DFT results

[r2SCAN with semicore states] amorphous In-Ga-Zn oxide (In:Ga:Zn = 2:3:1), O atom (bonded to 3 In and 1 Ga at 1.90 to 2.62 Å), defect-free, quenched sample 2 (remark: such values missed their lab check; a learned potential made the glass): electric quadrupole coupling constant C_Q of the O-17 nucleus = 4.21 MHz
[HSE06 on r2SCAN geometries] a-InGaZnO₄ (low density, 5.24 g/cc), O atom (bonded to 1 In and 3 Zn; 3.16 Å from the defect) at an O vacancy holding one H (charge +1; as H on metal; the missing O was bonded to 1 In and 2 Zn; nearest metals In at 1.9 Å, Zn at 2.2 Å, Zn at 2.3 Å, Zn at 3.3 Å and In at 4.1 Å) (remark: such values missed their lab check; a learned potential made the glass; includes a lasting rearrangement of the glass): electric quadrupole coupling constant C_Q of the O-17 nucleus = 2.31 MHz
[r2SCAN with semicore states] amorphous indium gallium zinc oxide with an atomic ratio of In:Ga:Zn = 1:2:1, O atom (bonded to 2 In, 1 Ga and 1 Zn at 1.90 to 2.20 Å), quenched structure 4, no defects (remark: such values missed their lab check; a learned potential made the glass): electric quadrupole coupling constant C_Q of the O-17 nucleus = -1.43 MHz
[r2SCAN] amorphous In-Zn oxide (In:Zn = 1:3), O atom (bonded to 2 In and 2 Zn at 1.92 to 2.18 Å) (the higher in coupling of 2 such), defect-free, quenched sample 1 (remark: such values missed their lab check; a learned potential made the glass): electric quadrupole coupling constant C_Q of the O-17 nucleus = 1.66 MHz, EFG tensor asymmetry = 0.36
[HSE06 on r2SCAN geometries] Ga₂O₃ in the amorphous state, O atom (bonded to 4 Ga at 1.85 to 2.12 Å), quenched structure 2, no defects (remark: such values missed their lab check; a learned potential made the glass): electric quadrupole coupling constant C_Q of the O-17 nucleus = -2.24 MHz
[HSE06 on r2SCAN geometries] amorphous indium gallium zinc oxide with an atomic ratio of In:Ga:Zn = 4:2:3, O atom (bonded to 1 In and 2 Zn; to 2 In and 2 Zn without the defect; 1.88 Å from the defect) at interstitial H (charge -1; as a hydroxyl; nearest metals Zn at 2.5 Å, In at 2.5 Å, In at 2.5 Å, In at 2.7 Å and Zn at 2.9 Å) (remark: such values missed their lab check; a learned potential made the glass; it may ionize in a larger cell; metals trap two of the electrons, and in HSE06 such forms are almost never as stable as charge +1): electric quadrupole coupling constant C_Q of the O-17 nucleus = -2.10 MHz
[LAK on r2SCAN geometries] amorphous indium gallium zinc oxide with an atomic ratio of In:Ga:Zn = 2:1:1, O atom (bonded to 1 In, 1 Ga and 1 Zn; 3.21 Å from the defect) at interstitial H (charge +1; as a hydroxyl; nearest metals Zn at 2.4 Å, Ga at 2.5 Å, In at 2.7 Å, Zn at 2.8 Å and Ga at 3.1 Å) (remark: such values missed their lab check; a learned potential made the glass): electric quadrupole coupling constant C_Q of the O-17 nucleus = 4.96 MHz
[r2SCAN] amorphous In2O3, O atom (bonded to 3 In; 3.62 Å from the defect) at an O vacancy (charge 0; the missing O was bonded to 3 In; nearest metals In at 1.7 Å, In at 2.1 Å, In at 2.3 Å, In at 3.3 Å and In at 4.0 Å) (remark: such values missed their lab check; a learned potential made the glass; the structure isn't a minimum in HSE06; it may ionize in a larger cell): electric quadrupole coupling constant C_Q of the O-17 nucleus = 4.07 MHz, EFG tensor asymmetry = 0.41
[HSE06 on r2SCAN geometries] amorphous indium gallium zinc oxide with an atomic ratio of In:Ga:Zn = 5:1:3, O atom (bonded to 3 In and 1 Zn; 3.12 Å from the defect) (the higher in coupling of 2 such) at an O vacancy holding one H (charge +1; as H on metal; the missing O was bonded to 3 In and 1 Zn; nearest metals In at 2.0 Å, In at 2.4 Å, In at 2.5 Å, Zn at 2.9 Å and In at 3.4 Å) (remark: such values missed their lab check; a learned potential made the glass; the structure isn't a minimum in HSE06): electric quadrupole coupling constant C_Q of the O-17 nucleus = 1.48 MHz
[HSE06 on r2SCAN geometries] amorphous indium gallium zinc oxide with an atomic ratio of In:Ga:Zn = 1:3:2, O atom (bonded to 2 Ga and 1 Zn at 1.84 to 1.97 Å), quenched structure 2, no defects (remark: such values missed their lab check; a learned potential made the glass): electric quadrupole coupling constant C_Q of the O-17 nucleus = 5.95 MHz
[LAK on r2SCAN geometries] amorphous indium gallium zinc oxide with an atomic ratio of In:Ga:Zn = 2:2:1, O atom (bonded to 1 Ga and 2 Zn; 3.35 Å from the defect) at interstitial H (charge +1; as a hydroxyl; nearest metals Ga at 2.5 Å, Zn at 2.6 Å, In at 2.8 Å, In at 2.8 Å and In at 3.0 Å) (remark: such values missed their lab check; a learned potential made the glass): electric quadrupole coupling constant C_Q of the O-17 nucleus = 3.16 MHz
[HSE06 on r2SCAN geometries] amorphous indium gallium zinc oxide with an atomic ratio of In:Ga:Zn = 4:1:1, O atom (bonded to 4 In at 2.13 to 2.47 Å), quenched structure 4, no defects (remark: such values missed their lab check; a learned potential made the glass): electric quadrupole coupling constant C_Q of the O-17 nucleus = 1.87 MHz